First-principles data

When BeAg2SiSe4 (I-4) is calculated with SevenNet-l3i5 (machine-learned potential), the average volume per atom is 23.0 Å^3/atom. When Mg on the Si site in FeB-type TiSi (Pnma) (12.5% Mg doping) is calculated with r²SCAN, the unit-cell parameter a is 6.569 Å, the unit-cell parameter b is 3.676 Å, the c is 5.053 Å, the average distance from the impurity site to the 9 nearest atoms is 2.691 Å and the relative change in mean atomic volume is 3.496 %. We ran PBEsol on a (1 0 1) slab of Hf-V-Ga compound Hf$_{4}$VGa$_{3}$ (I4/mcm) (d$_{slab}$ = 11.6 Å) and found that its density of states N(E) averaged over approximately E$_{F}$ ± 0.2 eV is 1.048 states/eV per atom. We ran r²SCAN on YTiVIr2 (F222) and found that its unit-cell parameter a is 5.973 Å, its unit-cell parameter b is 5.977 Å, its c is 10.38 Å, its ρ is 10.26 g/cm3, its mean nearest-neighbour distance is 2.638 Å and its mean Y–neighbor distance (16 nearest neighbors) is 3.299 Å. When a (0 1 0) slab of Hf-In compound HfIn$_{2}$ (Cmmm) (d$_{slab}$ = 13.5 Å) is calculated with AM05 (remark: doubtful: it includes the strain energy of another functional's geometry), the specific surface energy is 1.32 J/m^2. We ran HSE06 on the neutral Co vacancy in Nb-Rh-Co compound Nb$_{2}$RhCo (P4/mmm) (32 atoms per supercell, pure elements as reference) (remark: doubtful: it includes the strain energy of another functional's geometry) and found that its defect formation enthalpy ΔH$_{f}$ is 1.39 eV. We ran LDA on a (001) film of ZrTiSn (about 8 Å thick (on the ordered crystal's own axes), with Ga for the outermost Sn) and found that its density of states N(E) averaged over approximately E$_{F}$ ± 0.2 eV is 1.784 states/eV per atom and its largest local spin magnetic moment μ$_{spin}$ is 0.000 Bohr magnetons. We ran HSE06 on neutral interstitial Mn in sodium cadmium manganese chloride Na$_{2}$CdMnCl$_{6}$ (R3) (30-atom simulation cell) and found that its calculated width of the largest electronic gap close to E$_{F}$ is 1.663 eV, its calculated energy gap between occupied and unoccupied states is 1.663 eV, its total magnetic moment per cell is 20 Bohr magnetons and its largest local spin magnetic moment μ$_{spin}$ is 4.575 Bohr magnetons. We ran mTASK on a (0 1 0) slab of imiterite (Ag$_{2}$HgS$_{2}$) (P2$_{1}$/c) (d$_{slab}$ = 3.9 Å) and found that its calculated E$_{g}$ is 2.37 eV. We ran rev-vdW-DF2 on the neutral Se vacancy (site 1 of 3) in Ti$_{2}$Mo$_{2}$S$_{5}$Se$_{3}$ (P3m1) (36-atom simulation cell) and found that its density of states N(E) averaged over approximately E$_{F}$ ± 0.4 eV is 0.367 states/eV per atom. When a (1 0 0) slab of Pd-Au-Cu compound Pd$_{3}$Au$_{3}$Cu$_{2}$ (Immm) (d$_{slab}$ = 9.8 Å) is calculated with rev-vdW-DF2, the electron work function is 5.40 eV. We ran HSEsol+SOC on a (11$\bar{2}$0) slab of Hg$_{3}$S$_{2}$Se (P3m1) (d$_{slab}$ = 6.3 Å) and found that its calculated E$_{g}$ is 1.54 eV. When the neutral Pt vacancy (12-fold site) in platinum aluminum silicide Pt$_{5}$AlSi (P4/mmm) (28 atoms per supercell, pure elements as reference) is calculated with PET-OMat-S (machine-learned potential), the defect formation enthalpy ΔH$_{f}$ is 0.91 eV. We ran PBEsol on the beryllium tin antimonide BeSnSb$_{2}$ (I$\bar{4}$2d) and found that its formation energy is 0.04 eV per atom. When neutral interstitial O in barium iron tantalum oxide Ba$_{2}$FeTaO$_{6}$ (P4/mmm) (30 atoms per supercell, pure elements as reference) is calculated with r²SCAN (remark: not the ground state), the defect formation enthalpy ΔH$_{f}$ is 1.75 eV. We ran SevenNet-0 (machine-learned potential) on the Mg-Lu-Ni compound MgLu$_{2}$Ni$_{9}$ (R3m) and found that its Voigt–Reuss–Hill shear modulus is 52.81 GPa, its Young's modulus (Voigt–Reuss–Hill average) is 141.1 GPa, its elastic stiffness c11 is 219.0 GPa, its elastic stiffness c12 is 110.6 GPa, its elastic stiffness c13 is 97.54 GPa and its elastic stiffness c33 is 239.1 GPa. When the neutral Si vacancy (site 1 of 3) in calcium gold silicide Ca$_{4}$Au$_{5}$Si$_{3}$ (Cm) (36-atom simulation cell) is calculated with PBEsol, the density of states N(E) averaged over approximately E$_{F}$ ± 0.4 eV is 0.364 states/eV per atom. We ran vdW-DF3-opt2 on the Sr-Mg-Au compound SrMg$_{6}$Au$_{4}$ (P$\bar{6}$m2) and found that its density of states N(E) averaged over approximately E$_{F}$ ± 0.4 eV is 0.439 states/eV per atom. We ran HSE06 on Se on the O site in rutile GeO$_{2}$ (sublattice concentration 1/32) and found that its unit-cell parameter a is 4.490 Å, its c is 2.880 Å, its average distance from the impurity site to the 3 nearest atoms is 2.234 Å and its relative change in mean atomic volume is 4.370 %. We ran HSE06 on the beryllium zinc telluride BeZnTe$_{2}$ (Pmc2$_{1}$) and found that its calculated smallest valence-to-conduction band gap at the same k-point is 2.704 eV. We ran r²SCAN on a (0 1 0) slab of La-Ru-Cu compound La$_{3}$Ru$_{2}$Cu$_{4}$ (C2/m) (d$_{slab}$ = 8.4 Å) and found that its electron work function is 3.30 eV. When a film with its surfaces parallel to the (101) planes of Co-In compound CoIn$_{2}$ (approximately 8 Å thick, with Ir on the outermost Co sites) is calculated with PBEsol, the mean nearest-neighbour distance is 2.616 Å, the thickness t measured between outermost atomic centres is 7.191 Å and the shortest interatomic distance between a substituted site and the remainder of the film is 2.626 Å. We ran PET-MAD-S 1.6 (machine-learned potential) on the zirconium palladium platinum arsenide Zr$_{3}$Pd$_{3}$PtAs$_{4}$ (Cm) and found that its formation energy is -0.83 eV per atom. We ran r²SCAN on F substituting for O (next to 2 Hf and 1 Mn) in HfMnO4 (P2/c) (1 in 16) (remark: not the ground state) and found that its calculated width of the largest electronic gap close to E$_{F}$ is 0.920 eV and its calculated energy gap between occupied and unoccupied states is 0.920 eV. When the Nb-W-Mo compound Nb$_{8}$W$_{2}$Mo (C2/m) is calculated with MACE-MPA-0 (machine-learned potential), the bulk modulus is 214 GPa. We ran HSE06 on a (1 1 0) slab of francium scandium silver chloride Fr$_{2}$ScAgCl$_{6}$ (Fm$\bar{3}$m) (d$_{slab}$ = 7.3 Å) and found that its electron affinity is 2.90 eV. When a (1 1 1) slab of Y-Fe-Ga compound Y$_{2}$FeGa$_{6}$ (Fm$\bar{3}$m) (d$_{slab}$ = 4.9 Å) is calculated with HSE06, the electron work function is 4.12 eV. We ran HSEsol on the barium silver silicide Ba$_{2}$AgSi (R3m) and found that its calculated E$_{g}$ is 0.00 eV. When the neutral Se vacancy (site 2 of 3) in Pb$_{7}$S$_{3}$Se$_{3}$Te (P1) (28 atoms per supercell, pure elements as reference) is calculated with MACE-MPA-0 (machine-learned potential), the defect formation enthalpy ΔH$_{f}$ is 2.06 eV. We ran r2SCAN+SOC on neutral W on the vanadium site (site 2 of 6) in ordered V$_{7}$W$_{0.5}$Mo$_{0.5}$ (Cmmm) (32-atom simulation cell) and found that its density of states N(E) averaged over approximately E$_{F}$ ± 0.4 eV is 1.360 states/eV per atom. We ran PBEsol on Pb on the Pd site (site 1 of 2) in TiAl3-type VPd$_{3}$ (sublattice concentration 1/24) (remark: doubtful: the cell isn't fully relaxed) and found that its density of states N(E) averaged over approximately E$_{F}$ ± 0.4 eV is 0.858 states/eV per atom, its spin polarization around the Fermi energy is 25.31 %, its total magnetic moment per cell is 4.492 Bohr magnetons and its largest local spin magnetic moment μ$_{spin}$ is 0.655 Bohr magnetons. We ran MACE-MPA-0 (machine-learned potential) on the titanium iron antimonide Ti$_{2}$Fe$_{3}$Sb$_{2}$ (R3m) and found that its average volume per atom is 15.0 Å^3/atom.